Calculated properties

Calculations on Sr2YH7 (P3m1) with rev-vdW-DF2 yield a formation energy of -0.6 eV/atom. Calculations on Li3Sr2I7 (C2/m) with r2SCAN+rVV10 yield a formation energy of -1.7 eV/atom. Calculations on TlGe3TeI5 (P3m1) with optB86b-vdW yield a formation energy of -0.3 eV/atom. With DFT-r2SCAN, we obtain for CrTh2N3 (Immm) a formation energy of -1.6 eV/atom. With r2SCAN+rVV10, we obtain for rock-salt MgS (Fm-3m) a formation energy of -1.7 eV/atom. When it is measured, the formation enthalpy is -346 kJ/mol, or -1.793 eV/atom (298.15 K). With DFT-r2SCAN, we obtain for KNb(BO3)2 (R-3) a formation energy of -2.7 eV/atom. With r2SCAN+D4, we obtain for Zn(OH)2 (P-3m1) a formation energy of -1.3 eV/atom. In the lab, Zn(OH)2 (ε, P212121) shows a formation enthalpy of -153.74 kcal/mol (298.15 K). Calculations on CuSi2BAs4 (I-4) with DFT-r2SCAN yield a formation energy of 0.0 eV/atom. Calculations on PbCd5Ti7O20 (P1) with DFT (LDA) yield a formation energy of -2.6 eV/atom. With r2SCAN+rVV10, we obtain for CsNbBr6 (F-43m) a formation energy of -1.3 eV/atom. Calculations on SrPdN (P4_2/mmc) with r2SCAN+rVV10 yield a formation energy of -0.6 eV/atom. With DFT-r2SCAN, we obtain for CsSnCl3 (Pna2_1) a formation energy of -1.6 eV/atom. Calculations on NaReN2 (P2_1/m) with DFT-r2SCAN yield a formation energy of -0.3 eV/atom. With r2SCAN+rVV10, we obtain for Na3AuTe2 (Ibam) a formation energy of -0.8 eV/atom. With r2SCAN+D4, we obtain for LaScSe3 (Cmcm) a formation energy of -2.2 eV/atom. Calculations on CsSb2 (C2/m) with r2SCAN+rVV10 yield a formation energy of -0.4 eV/atom.